Computed values

Within r2SCAN with a full core hole, an O atom (neighbours Ga at 1.86 Å (which has 4 O), Zn at 1.99 Å (4 O), In at 2.13 Å (5 O); 1.7 Å from the defect) at an O vacancy (charge +2; the missing O was bonded to 1 In, 1 Ga and 1 Zn; nearest metals Zn at 2.0 Å, In at 2.3 Å, Ga at 2.9 Å, Zn at 3.2 Å and Ga at 3.3 Å) in low-density a-InGaZnO4 (ρ = 4.75 g/cm³) (remark: such values missed their lab check; a learned potential made the glass) is found to have a shift of the onset of the O K-edge absorption (relative to the same atom without the defect) of 0.24 eV and a shift of the centroid of the O K-edge absorption (relative to the same atom without the defect) of -0.06 eV.
Within r2SCAN+rVV10, (1,3-cyclohexadiene)(p-cymene)ruthenium adsorbed on a full inhibitor layer of bis(dimethylamino)dimethylsilane (bound by SiMe2(NMe2)2 + H* → SiC4H12N* + C2H7N; 0.7 per nm²) on model SiOCH: methylated a-SiO2, 2.8 Si-CH3 nm⁻², 1.4 OH nm⁻² (1.45 nm² cell) (remark: not checked against measurements; one patch of a glass that a learned potential made; the slab may have a lower form) is found to have a molecular adsorption energy (negative if bound) of -0.84 eV.